compound, space group, system, theory, result
C15 LaPt2, Fd-3m, compare: mixture, LDA against the same mixture relaxed again, LDA decomposition energy (compound minus competing-phase mixture) -36 meV/atom
TlBi2F7, "P21/c, #14", -, r²SCAN, calculated density 7.54 g/cc; energy relative to the most stable decomposition products 35 meV/atom; E_coh 3.73 eV/atom
Cd3ZnTe4, I-42m, -, r²SCAN, electronic contribution to the dielectric constant from r2SCAN 7.55
Ag2Au2In(11-3) surface, "C2/c, #15", -, r²SCAN, surface energy σ 0.87 J/m2
Rb2KZn2F7(001) surface, "I4/mmm, #139", -, r²SCAN, E_vac − E_VBM 5.22 eV
Mg3FeO4, "Pm-3m, #221", -, r2SCAN+U, mean atomic volume 9.6 Å3/atom
ordered Hf0.75Ti0.25C, "Pm-3m, #221", -, r²SCAN, shear modulus 191 GPa; modulus of elasticity 456 GPa
TiV5, "P-1, #2", -, GGA-PBEsol, calculated density 6.21 g/cc; energy relative to the most stable decomposition products 35 meV/atom; total DOS at the Fermi energy 1.30 per eV per atom